Calculated properties

SiMe2Cl2 adsorbed on bare Ru(0001), coverage 0.99 per nm², reacted: split into SiC2H6Cl (on Ru) and Cl (on Ru), 1 Si-Cl bond opened by r2SCAN+rVV10 (remark: this method missed its lab check; other products may be lower) → adsorption energy of the reacted state relative to the gas-phase molecule (negative if exothermic) -2.76 eV
O3 on an a-SiO2 slab with surface densities of 2.1 trimethylsiloxy and 2.1 OH per nm², coverage 0.69 per nm², reacted: CH3O3 (with CH3 from the surface, on Si) by r2SCAN+rVV10 (remark: not checked against measurements; one small patch, and a learned potential made the glass; the surface is metastable, as it has a lower form; other products may be lower) → adsorption energy of the reacted state relative to the gas-phase molecule (negative if exothermic) -3.06 eV
BCl3 on a-Al2O3 with 7.2 F per nm², coverage 0.90 per nm², reacted: split into BCl2 (on O) and Cl (on Al), 1 B-Cl bond opened by HSE06-D3//r2SCAN+rVV10 (remark: not checked against measurements; one small patch, and a learned potential made the glass; the surface is metastable, as it has a lower form; other products may be lower) → adsorption energy of the reacted state relative to the gas-phase molecule (negative if exothermic) -2.09 eV
Co(0001) with adsorbed BCl3 and no other surface species or termination layer, coverage 1.19 per nm², reacted: split into BCl (on Co) and 2 × Cl (on Co), 2 B-Cl bonds opened by vdW-DF2 (remark: the same calculation in r2SCAN+rVV10 missed its lab check; other products may be lower) → adsorption energy of the reacted state relative to the gas-phase molecule (negative if exothermic) -1.72 eV